Calculated properties

low-density a-InGaZnO4 (ρ = 5.53 g/cm³), O atom (bonded to 2 Ga and 1 Zn at 1.87 to 1.99 Å), defect-free, quenched sample 4
functional: r2SCAN with semicore states
remark: such values missed their lab check; a learned potential made the glass
quadrupole coupling C_Q of ¹⁷O: 3.73 MHz

amorphous SiO2 with a surface OH density of 4.1 nm⁻², band of the antisymmetric C-H stretch of CH3 bonded to N (the higher in wavenumber of 2 such; 4 modes per cell) at the reacting site after the step O-H* + SiMe2(NMe2)2 → O-SiMe(NMe2)2* + CH4, 1.5 nm² cell
functional: r2SCAN+rVV10
remark: such values missed their lab check in r2SCAN+rVV10; one small patch, and a learned potential made the glass; the product may have lower forms
harmonic wavenumber (intensity-weighted mean): 3110 cm-1
anharmonic wavenumber (Morse estimate): 2979 cm-1
harmonic wavenumber with D in place of H: 2303 cm-1